{"formula": "Cs4AuSbCl10", "sg": "I4/mmm", "xc": "r2SCAN+rVV10", "E_f [eV/atom]": -1.62}
{"formula": "ThIn3", "sg": "Pm-3m", "xc": "r²SCAN", "E_f [eV/atom]": -0.46}